Within r2SCAN, AlCo₂La [R-3m] is found to have a shortest Co–Al distance of 2.44 Å and a shortest La–Co distance of 2.76 Å.
Mg₅Ca₇Ba [Imm2] was studied in r2SCAN, where its minimum Mg–Mg interatomic distance equals 3.31 Å, its shortest Ca–Mg distance equals 3.40 Å and its shortest Ba–Ca distance equals 4.01 Å.
Nd3Ir [Pnma] was studied in r2SCAN, where its shortest Nd–Ir distance equals 2.84 Å.
PaOS [P4/nmm] was studied in r2SCAN, where its shortest Pa–O distance equals 2.36 Å and its shortest Pa–S distance equals 2.90 Å.
Within r2SCAN, BaSrCd2O2S2 [P3m1] is found to have a shortest Cd–O distance of 2.12 Å, a shortest Sr–O distance of 2.47 Å, a shortest Ba–O distance of 2.53 Å and a shortest Cd–S distance of 2.58 Å.
Within r2SCAN, ZnNiV [Pmmn] is found to have a shortest V–Ni distance of 2.49 Å and a shortest Ni–Zn distance of 2.51 Å.
Within r2SCAN, ZrNi₂Si [Cmcm] is found to have a shortest Ni–Si distance of 2.33 Å and a shortest Zr–Si distance of 2.66 Å.
YAgTe2 [P21/c] was studied in r²SCAN+rVV10, where its shortest Ag–Te distance equals 2.73 Å and its shortest Y–Te distance equals 3.02 Å.